First-principles data

Calculations on the (010) surface of CaRuO4 (Cmcm) with DFT-r2SCAN yield an adsorption energy of intact H2 (r²SCAN) of -0.08 eV. With DFT-r2SCAN, we obtain for the (110) face of C3Hf8N5 (I4/mmm) an adsorption energy of intact H2 (r²SCAN) of -0.15 eV. Calculations on the (111) face of eta-carbide-type Cu2OTi4 with DFT-r2SCAN yield an adsorption energy of intact H2 (r²SCAN) of -0.61 eV. Calculations on the (101) face of Au2CdGeS2Te2 (C2) with DFT-r2SCAN yield an adsorption energy of intact H2 (r²SCAN) of -0.08 eV. Calculations on the (01-15) face of Al2SZr4 (R-3m) with DFT-r2SCAN yield an adsorption energy of intact H2 (r²SCAN) of -0.24 eV. With DFT-r2SCAN, we obtain for the (10-12) face of Lu3S2Se (P-3m1) an adsorption energy of intact H2 (r²SCAN) of -0.14 eV. Calculations on the (10-10) face of Mn12P7Th2 (P-6) with DFT-r2SCAN yield an adsorption energy of intact H2 (r²SCAN) of -0.33 eV. With DFT-r2SCAN, we obtain for the (110) surface of MgTa2O6 (P42/mnm) an adsorption energy of intact H2 (r²SCAN) of -0.24 eV.